## intermetallic AlMo3 (Immm, #71)
MACE-MPA-0 (machine-learned potential) results
remark: without LO-TO splitting
highest zone-center phonon: 290 cm-1